When thallium manganese oxide (TlMnO4) (Pnma) is calculated with DFT-r2SCAN, the enthalpy of formation is -1.22 eV per atom.